freestanding 2H-WS2 (monolayer, 4% biaxial tensile strain) with one adsorbed F atom by r2SCAN+rVV10 -> stable defect charge q (EF = midgap) 0.00 e
Cr on Mo's site beside an adatom of H in free-standing monolayer 2H-MoSe2 by rev-vdW-DF2 -> stable defect charge q (EF = midgap) 0.00 e
Ga on In's site beside a vacancy of Se in free-standing monolayer InSe by dielectric-dependent range-separated hybrid r2SCAN -> stable defect charge q (EF = midgap) 0.00 e, upper end of the range of stable charges 2 e, minimum stable charge state -1 e
Mg on S's site in free-standing monolayer 2H-MoS2 by dielectric-dependent range-separated hybrid r2SCAN -> stable defect charge q (EF = midgap) 0.00 e, upper end of the range of stable charges 1 e, minimum stable charge state -1 e
an adatom of As on free-standing monolayer 2H-WSe2 by r2SCAN+rVV10 -> stable defect charge q (EF = midgap) 0.00 e
B interstitial impurity inside a free-standing octahedral (1T) HfS2 monolayer by r2SCAN+rVV10 (remark: a further charge may be stable) -> stable defect charge q (EF = midgap) 1 e
F on As's site in free-standing monolayer arsenene (buckled honeycomb) by rev-vdW-DF2 -> stable defect charge q (EF = midgap) 0.00 e
single Ni atom adsorbed on the Se side of free-standing 2H Janus WSSe monolayer by r2SCAN+rVV10 -> stable defect charge q (EF = midgap) 0.00 e
S on Sb's site in free-standing monolayer antimonene (buckled honeycomb) by HSE06 -> stable defect charge q (EF = midgap) 0.00 e, upper end of the range of stable charges 1 e, minimum stable charge state -1 e